Computed values

According to derived from AMSET without the carriers' screening of phonons (r²SCAN's bands fitted to HSE06's, with spin-orbit coupling), and from the phonons' Boltzmann equation (r²SCAN+rVV10), SnGeTeS (R3m) (temperature: 300) has a ZT_max (p-type, T = 300 K, calculated κph) of 0.19.